DFT results

crystal  case  theory  remark  result
HCl on Cl-terminated Si₀.₅Ge₀.₅(100)-(2×1), with one Cl per dimer atom  adsorbed as the whole molecule, 0.82 per square nanometre  rev-vdW-DF2//r2SCAN+rVV10  not checked against measurements; one random arrangement of the alloy  adsorbate binding energy E_b (more negative = stronger binding) -0.14 eV
B substituting for Sn in free-standing monolayer 1T-SnS₂  -  rev-vdW-DF2  the same atoms are lower as another defect; such values missed their lab check  (+/2+) thermodynamic transition level above the valence band edge -0.35 eV; (+/2+) thermodynamic transition level below the conduction band edge 1.83 eV; (+2/+1) charge transition level relative to the vacuum level -7.29 eV